We ran HSE06 (partly with r2SCAN force constants) + T-matrix and Boltzmann transport on Cl incorporated on the C sublattice (Cl_C) in zinc blende SiC (charge +2, 1 unpaired electron, no free-carrier scattering, 1e20 defects/cm³) (remark: the same calculation in r2SCAN missed its lab check on dopants that give free carriers; the defect's scattering is probably a little low; leaves out scattering by the defect's spin or reorientation; may not be converged in the phonon mesh; from a small supercell, whose images affect the defect strongly) and found that its lattice thermal conductivity at room temperature with a boundary scattering length of 20 nm is 29.3 W/m·K, its lattice thermal conductivity at room temperature with a boundary scattering length of 100 nm is 62.3 W/m·K and its lattice thermal conductivity at room temperature with a boundary scattering length of 1000 nm is 112 W/m·K. We ran r2SCAN+rVV10 on a w-AlN(0001) parallel-plate capacitor (WSi2(110) plates, shorted, V = 0) (8 cation planes thick, tetragonal WSi2 strained to fit the film, abrupt single-domain model, polarized from bottom to top, with one N vacancy in the outermost layer at the bottom interface, one per 75 Å², neutral cell, planes counted from the interface that the polarization points away from) (remark: not checked against measurements; an electrode reconstructed) and found that its defect-induced band shift in cation layer 1 with respect to the Fermi level is -0.21 eV, its defect-induced band shift in cation layer 2 with respect to the Fermi level is -0.22 eV, its defect-induced band shift in cation layer 3 with respect to the Fermi level is -0.18 eV, its defect-induced band shift in cation layer 4 with respect to the Fermi level is -0.15 eV, its defect-induced band shift in cation layer 5 with respect to the Fermi level is -0.11 eV and its defect-induced band shift in cation layer 6 with respect to the Fermi level is -0.08 eV. We ran r2SCAN+rVV10 on a loss peak (mostly the O-H stretch of OH bonded to Si) in the infrared difference spectrum (after less before, reacting groups only, field normal to the surface, 20 cm-1 line width) of the step O-H* + O-MoO2Cl* → (O)2MoO2* + HCl (earlier: MoO2Cl2 binds at O-H and loses Cl as HCl) on Si(100)-(2×1) with 0.5 ML OH and 0.5 ML H (one of each on every dimer, OH all on one side of the row) (1.2 nm² cell) (remark: not checked against measurements; the product may have lower forms) and found that its IR band strength lost per cell, taken as that of one line with the same peak amplitude is 6.5 km/mol. When the B-Na pair (B_Si–Na_i) in quartz (SiO2) in P3_221 (charge +1, spin 1/2, about C1 symmetry, nucleus: O with 1 B at 1.36 Å and 1 Si at 1.61 Å, 2.8 Å from the atom with the most spin) is calculated with PBEsol on HSE06 geometries (remark: not fully relaxed), the isotropic hyperfine parameter a for ¹⁷O is -2.23 MHz, the ¹⁷O anisotropic hfi parameter (A∥ − a)/2 is -6.16 MHz, the electric quadrupole interaction constant eQV_zz/h of O-17 is -5.81 MHz and the spin density integrated over the atom's Voronoi cell is 0.036 electrons. We ran r2SCAN+rVV10 on a shorted capacitor of wurtzite Al0.86Sc0.14N (0001) between V-ended VN(111) electrodes (8 cation planes thick, ordered alloy with zigzag chains of the rarer cation, rock-salt VN strained to fit the film, abrupt single-domain model) (remark: not checked against measurements) and found that its normal component of the zero-field polarization for the geometry of the film's central layers, measured from the centrosymmetric layered hexagonal structure is 126.8 μC/cm2, its electric flux density D at mid-thickness of the film is 129.3 μC/cm2, its out-of-plane lattice strain in the center of the film relative to bulk under the same in-plane strain is 0.3 % and its bulk ⟨Δz⟩ (mean out-of-plane polar cation–anion offset) is 0.56 Å. When the reaction SiH2Cl2* → SiHCl2* + H* on Si-terminated Mo3Si(110) precovered with 14.8 F per nm² (1.35 nm² cell) is calculated with harmonic transition-state theory on optB88-vdW//rev-vdW-DF2 (remark: the same calculation in rev-vdW-DF2 missed its lab check on clean surfaces' barriers; the layer has a lower arrangement that the search missed; the surface itself rearranges; counts from the reactant's rearranged layer; may include a further rebuilding of the surface), the log10 of the unblocked reaction probability per gas-surface encounter at 300 °C (no blocking by the layer) is -14.1. We ran PBEsol on HSE06 geometries on Rh on Ti's site in rutile TiO2 in P42/mnm (charge +2, spin 3/2, about C2 symmetry, nucleus: O with 3 Ti at 1.95 to 1.98 Å, 3.53 Å from the atom with the most spin, mean of 4 alike) (remark: the ground state is unsure) and found that its isotropic hyperfine parameter a for ¹⁷O is -1.03 MHz, its ¹⁷O anisotropic hfi parameter (A∥ − a)/2 is -0.67 MHz, its electric quadrupole interaction constant eQV_zz/h of O-17 is 1.15 MHz and its spin density integrated over the atom's Voronoi cell is 0.022 electrons. When TS2 of HO2⁻-mediated oxidation of the Si-Ge bond in the Si(GeH3)(OH)2-GeH3 cluster (SiGe model) in aqueous solution (6 further explicit waters, etchant at 1 mol/L, multistep oxidation; at this point: Ge-O forms, Si-Ge breaks, O-O breaks and H transfer) is calculated with ωB97M-V/SMD//B3LYP-D4, the WBI(Si–Ge_leaving) is 0.61, the IAO charge on the central Si atom is 1.32 e and the leaving Ge atom charge (IAO) is 0.11 e. When the gas-phase dissociative electron attachment e⁻ + CrO2Et2 → Cr(O)Et2 + O⁻ is calculated with ωB97M-V//ωB97X-D3(BJ) (remark: not checked against measurements; unsure, as CCSD(T) disagrees; the double hybrid and the other functionals disagree), the Eth (thermochemical, 0 K) is 3.39 eV. When O on Se's site in Ge4SeS3 in P-1 (an ordered alloy) is calculated with HSE06 hybrid DFT, the nearest-neighbour O–Ge distance, charge state 0 is 1.98 Å and the off-centre displacement of the O atom at charge 0 is 0.62 Å. We ran optB88-vdW//rev-vdW-DF2 on the reaction H2* → 2 H* on Al-terminated Al3Ti(110) precovered with 3.6 N(CH3)2 per nm² (1.4 nm² cell) (remark: not checked against measurements) and found that its reaction energy E_rxn, non-interacting separate adsorbates is -0.69 eV. When Ir(C2H4)2(acac) adsorbed on Ir(111) precovered with 15.5 Zn per nm² (1.61 nm² cell, acac: acetylacetonate) is calculated with rev-vdW-DF2, the r_max(Ir–C), adsorbate-internal bonds is 2.12 Å, the largest C-C bond length inside the adsorbate is 1.50 Å, the d(Ir–O) in the adsorbate is 2.04 Å and the d(C–O) in the adsorbate is 1.29 Å. When the reaction Rh(C2H4)2(acac)* → Rh(CH3C(O)CHC(CH2)O)(C2H4)2* + H* on Rh(111) precovered with 6.4 CH3 per nm² (1.57 nm² cell, acac: acetylacetonate) is calculated with r2SCAN+rVV10//rev-vdW-DF2 (remark: the same calculation in rev-vdW-DF2 missed its lab check on clean surfaces' barriers; the barrier may be too high, as the path starts above the reactants' lowest state; the slab's lower magnetic state isn't used), the ETS − EIS, with the adsorbed reactant as initial state is 0.71 eV. When Os incorporated on the Hf sublattice (Os_Hf) in baddeleyite-type HfO2 (charge +2, spin 1, about C1 symmetry, nucleus: Hf with 7 O at 2.02 to 2.23 Å, 3.44 Å from the atom with the most spin) is calculated with r2SCAN on HSE06 geometries, the spin density integrated over the atom's Voronoi cell is 0.004 electrons. When C on O's site next to Si on Zr's site in monoclinic ZrO2 in P21/c (charge +1, spin 1/2, on the O site with 4 Zr at a mean 2.21 Å, about C1 symmetry, nucleus: Zr with 7 O at 2.02 to 2.31 Å, 3.21 Å from the atom with the most spin) is calculated with HSE06 hybrid DFT (remark: this charge is never the stable one), the quadrupole interaction constant eQV_zz/h for zirconium-91 is -37.6 MHz, the EFG asymmetry parameter η is 0.43, the spin density integrated over the atom's Voronoi cell is 0.008 electrons, the spin-up minus spin-down s occupation in the atom's PAW sphere is 0.002 electrons, the integrated p spin density inside the atomic PAW sphere is 0.001 electrons and the Nd↑ − Nd↓ in the atom's PAW sphere is 0.005 electrons. We ran r2SCAN meta-GGA on an O atom (bonded to 3 In and 1 Ga; 3.87 Å from the defect) at an O vacancy (charge 0; the missing O was bonded to 3 In; nearest metals In at 1.6 Å, In at 1.9 Å, In at 2.3 Å, In at 3.3 Å and In at 3.5 Å) in amorphous indium-gallium oxide (2:1 In:Ga) (remark: such values missed their lab check; a learned potential made the glass) and found that its ¹⁷O NMR quadrupolar coupling parameter C_Q is -2.69 MHz and its EFG asymmetry parameter η is 0.57. When Nb on Ba's site in rhombohedral BaTiO3 in R3m is calculated with r2SCAN with HSE06 band edges (remark: such peaks were too low in GaN), the peak emission energy Eem for hole capture at charge +2 (if radiative) is 1.54 eV. We ran r2SCAN+rVV10 on a rearranged form of bare β-Si3N4(0001), after adsorbing 0.7 HF per nm² (1.50 nm² cell) (remark: from a provisional projection) and found that its arithmetic mean of the F-Si ICOHP over added F atoms bonded to 1 Si is -9.00 eV and its mean BO(F–Si) by ICOBI, added F bonded to 1 Si is 0.68. When an O atom (bonded to 1 Ga and 2 Zn; 2.84 Å from the defect) at an O vacancy (charge 0; the missing O was bonded to 1 Ga and 3 Zn; nearest metals Zn at 1.6 Å, Ga at 1.6 Å, Zn at 1.8 Å, Ga at 3.0 Å and Zn at 3.0 Å) in amorphous Ga-Zn oxide (Ga:Zn = 1:1) is calculated with r2SCAN meta-GGA (remark: such values missed their lab check; a learned potential made the glass), the ¹⁷O NMR quadrupolar coupling parameter C_Q is 4.97 MHz and the EFG asymmetry parameter η is 0.63. We ran HSE06 hybrid DFT on Co on Zn's site in ZnTe in F-43m (in its lowest form at each charge) (remark: not checked against measurements) and found that its Fermi level above EV at which the stable charge state changes between 0 and -1, for a hydrostatic volume change of -1.5% is 1.609 eV, its Fermi level above EV at which the stable charge state changes between 0 and -1, for a hydrostatic volume change of +1.5% is 1.653 eV, its defect level (0/-1) above Ev with -2% biaxial strain in the (001) plane, in the energetically preferred orientation is 1.540 eV, its defect level (0/-1) above Ev with +2% biaxial strain in the (001) plane, in the energetically preferred orientation is 1.551 eV, its CTL (0/-1) from the valence band edge at -1% strain, [110] uniaxial loading, most favourable orientation is 1.572 eV and its CTL (0/-1) from the valence band edge at +1% strain, [110] uniaxial loading, most favourable orientation is 1.607 eV. When the S-S pair (S_N–S_N) in 2H-AlN (charge 0, atom: S with 4 Al at 2.20 to 2.42 Å, part of the defect) is calculated with HSE06 ΔSCF on r2SCAN geometries (remark: such values missed their lab check, which had only other elements), the S 2p XPS chemical shift vs. S on the N site (q = +1) is -0.78 eV. When an isolated Ru adatom on Au(111) under 3% biaxial tensile strain is calculated with r2SCAN+rVV10 (remark: this method missed its lab check on metal adatoms; one such structure, met by chance), the E_ads relative to the isolated atom, incorporated or surface-restructured configuration is -4.306 eV. When an adatom of In on free-standing monolayer 1T-HfSe2 is calculated with r2SCAN+rVV10, the thermodynamically stable charge state with the Fermi level at mid-gap is 1 e. When Ir migration by the vacancy mechanism in Pd2Si in P-62m (on Pd's site, paired with a vacancy of Pd, rich limits set by the pure elements or spontaneous vacancies, ignoring other compounds) is calculated with PBEsol on r2SCAN geometries (remark: the same calculation in r2SCAN missed its lab check; diffusion in real samples may be far faster), the Q with thermal equilibrium vacancies (Pd-rich limit) is 3.07 eV and the Q with thermal equilibrium vacancies (Si-rich limit) is 1.93 eV. When the reaction MoF6(g) + 3/2 SiHCl3(g) + 3/2 H2(g) → Mo(s) + 3/2 SiF4(g) + 9/2 HCl(g) is calculated with CCSD(T) with measured sublimation enthalpies, the reaction enthalpy at 298 K is -5.70 eV. We ran LAK on r2SCAN geometries on a Ga atom (bonded to 4 O and 1 H; to 5 O without the defect; 1.70 Å from the defect) at an O vacancy holding two H (charge 0; as two H on metals; the missing O was bonded to 1 In, 2 Ga and 1 Zn; nearest metals Ga at 1.7 Å, Zn at 1.8 Å, In at 2.2 Å, Ga at 3.1 Å and In at 3.7 Å) in a-InGaZnO (In:Ga:Zn = 2:1:1) (remark: such values missed their lab check; a learned potential made the glass) and found that its ⁷¹Ga QCC (C_Q) is 33.7 MHz. When the reaction CaCl2* + TMEDA(g) → CaCl2(TMEDA)* (TMEDA = tetramethylethylenediamine) at a top Ca atom (originally bonded to 5 O) on clean CaO(100) slab (1.37 nm² cell) is calculated with r2SCAN+rVV10 (remark: not checked against measurements; a state may be metastable), the ΔE of ligand uptake is -0.77 eV. We ran r2SCAN meta-GGA on Ge at the Σ13 (31-40)[0001] symmetric tilt grain boundary in hcp Ru (one solute atom per 0.83 nm²) (remark: not checked against measurements; the host has moments that may be an artifact) and found that its solute energy at the most stable free-surface site on either side of the fracture, relative to substitutional solution in bulk Ru (negative = segregates) is -2.43 eV. We ran r2SCAN meta-GGA on a Zn atom (bonded to 4 O; 3.28 Å from the defect) at an O vacancy holding two H (charge +2; as one H on metal and a hydroxyl; the missing O was bonded to 2 In and 2 Zn; nearest metals Zn at 1.9 Å, Zn at 1.9 Å, In at 2.6 Å, In at 2.9 Å and Zn at 3.3 Å) in amorphous indium-zinc oxide (1:5 In:Zn) (remark: such values missed their lab check; a learned potential made the glass) and found that its QCC C_Q for Zn-67 is 14.7 MHz and its EFG asymmetry parameter η is 0.38. When Fe interstitial migration in θ-Al2O3 in C2/m (path: the lowest for long-range travel along one line, charge +1) is calculated with HSE06 hybrid DFT (remark: the supercell may bias an open shell's anisotropy; not checked against measurements), the lowest eigenvalue of the saddle-point elastic dipole tensor relative to the orientation-averaged ground state (positive for lattice expansion) is -4.9 eV, the ΔP2 (ΔP1 ≤ ΔP2 ≤ ΔP3), principal values of the saddle-point elastic dipole minus the orientation-averaged ground-state dipole, positive = expansive is 0.6 eV and the largest eigenvalue of ΔPij = Pij(saddle) − ⟨Pij(ground state)⟩ averaged over orientations (positive for lattice expansion) is 4.5 eV. We ran DFT (PBEsol) on nonstoichiometric perovskite SrZrO3 missing 1 Zr and 2 O per 8-formula-unit supercell (lowest arrangement found, stress-free, space group P1, pseudocubic axes a ≤ b ≤ c) (remark: not checked against measurements; the perovskite cell is partly reconstructed; an anion lies between two sites, so this means little; includes local shifts around the defects) and found that its mean polar displacement Δ_Zr along a is 0.050 Å, its polar displacement parallel to b averaged over zirconium sites is 0.310 Å, its mean Zr polar displacement ⟨uc⟩ is 0.079 Å and its P_ion (formal charges) is 52.9 μC/cm2. When an extra O atom in amorphous Mo2C (in one cell, at the highest saddle of the easiest endless path, with nearby atoms Mo 1.96, Mo 1.99, Mo 2.16, C 2.24, Mo 2.40 Å away, without zero-point energy) is calculated with r2SCAN meta-GGA (remark: not checked against measurements; a most stable site has a host atom moved to another place, and a lower one may have been missed; for H in metallic glasses such barriers are mostly above the measured ones; a learned potential made the glass), the activation energy for diffusion is 2.56 eV.